compound, system, functional, remark, initial-state Ga 1s binding-energy shift (relative to its element's mean in the defect-free film) [eV], initial-state Ga 1s binding-energy shift (relative to the same atom without the defect) [eV]
amorphous Ga-Zn-O with Ga:Zn = 5:1, "Ga atom (bonded to 4 O; 3.64 Å from the defect) at interstitial H (charge -1; as H on metal; nearest metals Ga at 1.6 Å, Zn at 2.0 Å, Ga at 3.1 Å, Zn at 3.1 Å and Zn at 3.2 Å)", r2SCAN, "not checked against measurements; a learned potential made the glass; usually not the lowest form at this charge; includes a lasting rearrangement of the glass; without the cell's charged background, about 0.2 eV higher per unit of positive charge; with the core hole its sign may differ", 0.31, 0.05